Calculated properties

When PtSSe in I212121 (on the lattice of SnSSe) is calculated with r2SCAN, the mean nearest-neighbour distance is 2.288 Å and the average nearest-neighbor distance at the 4-coordinate Pt site is 2.314 Å.